1. SrCu3O4 (space group Cmmm): PBEsol+DMFT computed bandgap energy 0.00 eV
2. Nb$_3$Au$_2$ (space group #139), +3% strain along the [100] axis, no transverse cell relaxation: DFT-PBEsol computed bandgap energy 0.00 eV